Simulation summary

- SnTe3 [No. 129], initialized in the P21/m phase: vdW-DF-cx ΔH_f -0.1 eV/atom
- Nb4MnCrB4 [No. 83]: HSE06 theoretical bandgap 0.0 eV
- TiCo3Ni5 [No. 44]: r²SCAN (remark: doubtful) atomic volume 11 Å^3/atom
- CsAuSe2 [No. 127], at 0.5 GPa: HSE12 theoretical smallest valence-to-conduction band gap at the same k-point 2.445 eV
- Rb2SrF2I2 [No. 139]: SevenNet-0 (machine-learned potential) lowest optical-branch frequency at the BZ center (negative for an imaginary mode) 16.95 1/cm
- V5Ge [No. 65], +1.5% biaxial strain in (100), no Poisson relaxation: r²SCAN theoretical bandgap 0.0 eV
- BaHfSb2O8 [No. 12], (001)-plane biaxial strain: +0.75%: r²SCAN average electron effective mass 0.48 mₑ
- Y4Bi2Se9 [No. 2], using the Bi2Sb4Se9 cell parameters: r2SCAN+D3(BJ) directional harmonic mean hole mass ⟨1/m_h*⟩⁻¹ 0.992 mₑ
- Pb3ZnTe4 [No. 166]: PBEsol bulk modulus B_0 48 GPa
- KLuTe2 [No. 166]: LDA directional harmonic mean hole mass ⟨1/m_h*⟩⁻¹ 0.277 mₑ
- Ni3Fe [No. 139]: PBEsol (remark: doubtful: the average over energy may be far from the value at the Fermi level itself, and can even change the other way) DOS within ~0.2 eV of E_F 0.993 states/eV per atom
- Hf2Zr2RuRh3 [No. 8]: MACE-MPA-0 (machine-learned potential) configurational energy relative to the ordered Amm2 structure containing 40% unlike pairs 15.03 meV/atom